DFT results

r2SCAN meta-GGA run on vanadium(V) oxide (V2O5) (space group P1), spin polarization neglected finished: density = 3.66 g/cm³, cohesive energy = 5.79 eV/atom; vs observed: V2O5 (Pmmn): density 3.357 g/cm³; V2O5 (orthorhombic, Pmmn): cohesive energy 3802 kJ/mol, or 5.629 eV per atom (atomization energy at 0 K)
r2SCAN+rVV10 run on RbAg3Te2 (space group C2/m) finished: density = 6.55 g/cm³, energy above competing phases = -29 meV/atom, cohesive energy = 3.01 eV/atom
r2SCAN meta-GGA run on lithium orthoniobate (Li3NbO4) (space group P-43m) finished: density = 3.26 g/cm³, energy above competing phases = 49 meV/atom, cohesive energy = 5.39 eV/atom
DFT (PBE) run on La2Rh3Cd (space group P-3m1) finished: density = 9.26 g/cm³, energy above competing phases = 120 meV/atom, cohesive energy = 4.92 eV/atom, states at Fermi level = 0.42 per eV per atom
r2SCAN meta-GGA run on palladium hydride (PdH) (space group P63/mmc) finished: density = 10.37 g/cm³, cohesive energy = 3.26 eV/atom, states at Fermi level = 0.248 per eV per atom; vs observed: PdH (Fm-3m): cohesive energy 3.29 eV per atom
r2SCAN+rVV10 run on Na2WS4 (space group I-42m) finished: density = 3.33 g/cm³, cohesive energy = 4.21 eV/atom
DFT (PBE) run on RbNa2HSe2 (space group I4mm) finished: density = 2.97 g/cm³, energy above competing phases = 45 meV/atom, cohesive energy = 2.58 eV/atom
DFT (PBEsol) run on TaReO6 (space group R3) finished: density = 6.88 g/cm³
r2SCAN+U run on Li4Ni3Ti2O9 (space group C2/m) finished: density = 4.67 g/cm³, energy above competing phases = 22 meV/atom
r2SCAN meta-GGA run on Sr4CdZnP4 (space group P21/m) finished: density = 4.13 g/cm³, cohesive energy = 3.40 eV/atom
r2SCAN meta-GGA run on K4GeO4 (space group I-42m) finished: density = 2.24 g/cm³, energy above competing phases = 99 meV/atom, cohesive energy = 3.79 eV/atom
r2SCAN meta-GGA run on SnAs3 (space group R-3m) finished: density = 5.84 g/cm³, energy above competing phases = 0 meV/atom, cohesive energy = 3.01 eV/atom, states at Fermi level = 0.22 per eV per atom
r2SCAN+rVV10 run on Au2Ga5Sb (space group P-3m1) finished: density = 8.32 g/cm³, energy above competing phases = 44 meV/atom, cohesive energy = 3.36 eV/atom, states at Fermi level = 0.21 per eV per atom
r2SCAN meta-GGA run on Ti2CuH2 (space group I4/mmm) finished: density = 5.37 g/cm³, energy above competing phases = 55 meV/atom, cohesive energy = 3.92 eV/atom, states at Fermi level = 0.61 per eV per atom
r2SCAN meta-GGA run on PdPtSn4 (space group P4/mmm) finished: density = 9.49 g/cm³, energy above competing phases = 3 meV/atom, cohesive energy = 4.19 eV/atom, states at Fermi level = 0.30 per eV per atom
r2SCAN+rVV10 run on yttrium borate (YBO3) (space group R-3c) finished: density = 4.16 g/cm³, cohesive energy = 7.23 eV/atom
r2SCAN+rVV10 run on Zr3Ge (space group I-42m) finished: density = 6.88 g/cm³, energy above competing phases = 65 meV/atom, cohesive energy = 6.06 eV/atom, states at Fermi level = 1.13 per eV per atom
r2SCAN meta-GGA run on LaFeN2 (space group P3121) finished: density = 6.26 g/cm³, energy above competing phases = -82 meV/atom, cohesive energy = 5.56 eV/atom
r2SCAN+rVV10 run on CsCd4Sb2I3 (space group P-4m2) finished: density = 5.13 g/cm³, energy above competing phases = 40 meV/atom, cohesive energy = 2.18 eV/atom
r2SCAN meta-GGA run on YSn (space group Cmcm) finished: density = 6.26 g/cm³, energy above competing phases = -17 meV/atom, cohesive energy = 4.54 eV/atom, states at Fermi level = 0.53 per eV per atom
r2SCAN meta-GGA run on gamma-dipotassium carbonate finished: density = 2.47 g/cm³, energy above competing phases = -274 meV/atom, cohesive energy = 4.89 eV/atom; vs observed: density 2.43 g/cm³ (298 K)
r2SCAN meta-GGA run on Hf6Be22B (space group Fm-3m) finished: density = 6.87 g/cm³, energy above competing phases = 146 meV/atom, cohesive energy = 4.55 eV/atom, states at Fermi level = 0.31 per eV per atom
r2SCAN+rVV10 run on BaMg2PdH8 (space group P-3m1) finished: density = 3.81 g/cm³, energy above competing phases = 114 meV/atom, cohesive energy = 2.69 eV/atom, states at Fermi level = 0.10 per eV per atom
r2SCAN meta-GGA run on Hf2Pd (space group I4/mmm) finished: density = 13.31 g/cm³, energy above competing phases = -46 meV/atom, cohesive energy = 6.12 eV/atom, states at Fermi level = 0.57 per eV per atom